## Pt₈GeSi₇ (Cm, monoclinic)
GGA-PBE results
density of states within about 0.4 eV of the Fermi level: 0.248 states/eV per atom

## Ta₃HfSi₈ (Amm2, orthorhombic)
GGA-PBEsol results
density of states within about 0.4 eV of the Fermi level: 0.423 states/eV per atom

## Zn₃Cd₃S₅Se (Pmm2, orthorhombic), at 12 GPa
GGA-PBE results
remark: doubtful
density of states within about 0.4 eV of the Fermi level: 0.101 states/eV per atom

## Hf3Au4 (R-3)
r²SCAN+SOC results
density of states within about 0.4 eV of the Fermi level: 0.731 states/eV per atom

## Rb4FeSbCl12 (P4/mmm)
DFT-LDA results
density of states within about 0.4 eV of the Fermi level: 0.274 states/eV per atom
spin polarisation near the Fermi level: 16.58 %
largest spin moment on one atom: 3.858 μB

## In₂ScYN₄ (Cmmm, orthorhombic)
GGA-PBEsol results
density of states within about 0.4 eV of the Fermi level: 0.020 states/eV per atom

## PbAl₂Mn₂Si (P4mm, tetragonal), spins alternating (100) planes
DFT-LDA results
density of states within about 0.4 eV of the Fermi level: 0.995 states/eV per atom
largest spin moment on one atom: 0.000 μB
energy relative to the ferromagnetic start: 43.98 meV per Mn atom

## In5GaSb6 (C2/m)
GGA-PBEsol results
remark: doubtful
density of states within about 0.4 eV of the Fermi level: 0.545 states/eV per atom

## ReVS₂Se₂ (P3m1, trigonal), on the lattice of MoReS2Se2
DFT-LDA results
density of states within about 0.4 eV of the Fermi level: 0.737 states/eV per atom
largest spin moment on one atom: 0.000 μB

## BiPb₁₁ (Pmm2, orthorhombic), -0.8% uniaxial strain along [001]
GGA-PBEsol results
remark: doubtful
density of states within about 0.4 eV of the Fermi level: 0.464 states/eV per atom

## CrTaNbC3 (Amm2), no spin
GGA-PBE results
density of states within about 0.4 eV of the Fermi level: 0.680 states/eV per atom

## MoNb₇N₈ (Pmm2, orthorhombic), +2.4% biaxial strain in the (010) plane, other dimensions held
GGA-PBEsol results
density of states within about 0.4 eV of the Fermi level: 0.265 states/eV per atom
energy relative to the unstrained cell: 29.07 meV/atom
mean in-plane stress, positive in tension: 18.04 GPa

## tellurium (Te) (C2/m, monoclinic), at 4 GPa
r²SCAN results
density of states within about 0.4 eV of the Fermi level: 0.516 states/eV per atom
enthalpy relative to the Pm-3m structure: -5.50 meV/atom

## B₆N₅P (Cm, monoclinic)
PBE+D3(BJ) results
density of states within about 0.4 eV of the Fermi level: 0.110 states/eV per atom

## VWNb₂O₈ (Cmm2, orthorhombic)
DFT-LDA results
density of states within about 0.4 eV of the Fermi level: 0.424 states/eV per atom
spin polarisation near the Fermi level: 17.48 %
largest spin moment on one atom: 1.571 μB

## W₂LiO₄ (Fd3̄m, cubic)
GGA-PBEsol results
density of states within about 0.4 eV of the Fermi level: 0.393 states/eV per atom